- RhRbS2 (R3m): vdW-DF2 hole effective mass mh* harmonically averaged over directions 1.454 m₀
- zinc tin trioxide (R32): DFT-PBEsol hole effective mass mh* harmonically averaged over directions 1.616 m₀, VRH shear modulus G 56.14 GPa, modulus of elasticity (Hill average) 151.8 GPa, C11 273.5 GPa, C12 153.8 GPa
- ordered NaBr0.25Cl0.75 (Amm2): DFT (r2SCAN) (remark: doubtful) hole effective mass mh* harmonically averaged over directions 2.853 m₀
- Al3As2Sb (Imm2): DFT (r2SCAN) (remark: doubtful) hole effective mass mh* harmonically averaged over directions 0.254 m₀
- ZnTiO3 (Cmc21): DFT (r2SCAN) hole effective mass mh* harmonically averaged over directions 1.828 m₀
- ordered CuGa2AsSe1.5S0.5 (C2): DFT (r2SCAN) (remark: doubtful: the gap is so narrow that the bands may be inverted) hole effective mass mh* harmonically averaged over directions 0.151 m₀
- Ga4S4TeSe (Imm2): DFT-PBEsol (remark: doubtful) hole effective mass mh* harmonically averaged over directions 1.897 m₀
- MgCdSn2P2As2 (P1): MGGAC hole effective mass mh* harmonically averaged over directions 0.299 m₀
- Bi3AuCu2Sr6 (Immm): DFT (r2SCAN) (remark: doubtful) hole effective mass mh* harmonically averaged over directions 0.156 m₀
- PtGeS2Se (C2/m): optB88-vdW hole effective mass mh* harmonically averaged over directions 1.027 m₀
- Sc3In3YN7 (R3m): DFT-PBEsol hole effective mass mh* harmonically averaged over directions 0.434 m₀, VRH shear modulus G 107.1 GPa, modulus of elasticity (Hill average) 270.7 GPa, C11 370.1 GPa, C12 113.9 GPa
- YKFr2I6 (Fm-3m): DFT (r2SCAN) (remark: doubtful) hole effective mass mh* harmonically averaged over directions 1.311 m₀